gaseous NiCl2(tmeda), name: dichloro(tetramethylethylenediamine)nickel | binary-encounter-Bethe (BEB) theory on Hartree-Fock orbitals with an ωB97M-V threshold (remark: not checked against measurements) | σ_ion (total, electron impact, 70 eV): 27.7 Å² | σ_ion (total, electron impact, 100 eV): 27.4 Å² | σ_ion (total, electron impact, 200 eV): 22.4 Å² | σ_ion (total, electron impact, 500 eV): 13.5 Å² | σ_ion (total, electron impact, 1000 eV): 8.30 Å²
gaseous In(acac), name: (acetylacetonato)indium | binary-encounter-Bethe (BEB) theory on G0W0 levels//ωB97X-D3(BJ) (remark: not checked against measurements) | σ_ion (total, electron impact, 70 eV): 20.3 Å² | σ_ion (total, electron impact, 100 eV): 20.1 Å² | σ_ion (total, electron impact, 200 eV): 16.5 Å² | σ_ion (total, electron impact, 500 eV): 9.98 Å² | σ_ion (total, electron impact, 1000 eV): 6.14 Å²
gaseous ZrCl2(NMe2)2, name: dichlorobis(dimethylamido)zirconium | binary-encounter-Bethe (BEB) theory on G0W0 levels//ωB97X-D3(BJ) (remark: not checked against measurements) | σ_ion (total, electron impact, 70 eV): 28.5 Å² | σ_ion (total, electron impact, 100 eV): 27.6 Å² | σ_ion (total, electron impact, 200 eV): 21.7 Å² | σ_ion (total, electron impact, 500 eV): 12.6 Å² | σ_ion (total, electron impact, 1000 eV): 7.59 Å²
gaseous SnH2I2, name: dihydridodiiodotin | binary-encounter-Bethe (BEB) theory on G0W0 levels//ωB97X-D3(BJ) (remark: not checked against measurements) | σ_ion (total, electron impact, 70 eV): 15.6 Å² | σ_ion (total, electron impact, 100 eV): 14.1 Å² | σ_ion (total, electron impact, 200 eV): 10.1 Å² | σ_ion (total, electron impact, 500 eV): 5.45 Å² | σ_ion (total, electron impact, 1000 eV): 3.19 Å²
gaseous ZnMe(SiMe3), name: methyl(trimethylsilyl)zinc | binary-encounter-Bethe (BEB) theory on G0W0 levels//ωB97X-D3(BJ) (remark: not checked against measurements) | σ_ion (total, electron impact, 70 eV): 20.0 Å² | σ_ion (total, electron impact, 100 eV): 19.3 Å² | σ_ion (total, electron impact, 200 eV): 15.4 Å² | σ_ion (total, electron impact, 500 eV): 9.24 Å² | σ_ion (total, electron impact, 1000 eV): 5.71 Å²
gaseous MoOBr2, name: dibromooxomolybdenum | binary-encounter-Bethe (BEB) theory on G0W0 levels//ωB97X-D3(BJ) (remark: not checked against measurements) | σ_ion (total, electron impact, 70 eV): 14.5 Å² | σ_ion (total, electron impact, 100 eV): 13.9 Å² | σ_ion (total, electron impact, 200 eV): 10.8 Å² | σ_ion (total, electron impact, 500 eV): 6.30 Å² | σ_ion (total, electron impact, 1000 eV): 3.80 Å²
gaseous AlCl, name: aluminium monochloride | binary-encounter-Bethe (BEB) theory on G0W0 levels//ωB97X-D3(BJ) (remark: not checked against measurements) | σ_ion (total, electron impact, 70 eV): 7.07 Å² | σ_ion (total, electron impact, 100 eV): 6.47 Å² | σ_ion (total, electron impact, 200 eV): 4.71 Å² | σ_ion (total, electron impact, 500 eV): 2.59 Å² | σ_ion (total, electron impact, 1000 eV): 1.52 Å²
gaseous FeCp(SiH3)(CO), name: carbonyl(cyclopentadienyl)(silyl)iron | binary-encounter-Bethe (BEB) theory on G0W0 levels//ωB97X-D3(BJ) (remark: not checked against measurements) | σ_ion (total, electron impact, 70 eV): 22.7 Å² | σ_ion (total, electron impact, 100 eV): 22.5 Å² | σ_ion (total, electron impact, 200 eV): 18.5 Å² | σ_ion (total, electron impact, 500 eV): 11.3 Å² | σ_ion (total, electron impact, 1000 eV): 6.95 Å²